Computed values

[r2SCAN meta-GGA] La3RuZn2 [P4/mmm]: formation energy = -0.25 eV/atom
[optPBE-vdW] Nb3Pd [Pm-3n]: formation energy = -0.15 eV/atom
[optPBE-vdW] ordered Hf0.75Ti0.25Sn2 [P422]: formation energy = -0.14 eV/atom
[r2SCAN meta-GGA] ordered In1.5Ga0.5BAs3 [P3m1]: formation energy = -0.01 eV/atom
[RPA@r2SCAN] CsLaSTe [R3m]: formation energy = -1.90 eV/atom
[SevenNet-0 (machine-learned potential)] ordered Sn0.25Ge0.375Si0.375 [Amm2]: formation energy = 0.08 eV/atom
[DFT (PBEsol)] NaSr2AcTeSe3 [Pm]: formation energy = -1.78 eV/atom
[SevenNet-0 (machine-learned potential)] Mg2CdSnTe4 [P2/m]: formation energy = -0.57 eV/atom
[DFT-LDA] ordered InAl0.5Ga0.5Se3 [P1] (remark: doubtful: it includes the strain energy of another functional's geometry): formation energy = -0.55 eV/atom
[DFT (PBEsol)] ordered Cd0.4Hg0.6S0.2Te0.8 [R3m]: formation energy = -0.26 eV/atom
[mBEEF] KLiBe2P2 [P-3m1]: formation energy = -0.61 eV/atom
[DFT (PBEsol)] BeZnGeSiAs4 [I-4]: formation energy = -0.16 eV/atom